Nb4PdPt3Ge4 in Pm / PBEsol / energy of formation: -0.59 eV/atom
Zr7Sc in Immm, #71 / r2SCAN / energy of formation: -0.01 eV/atom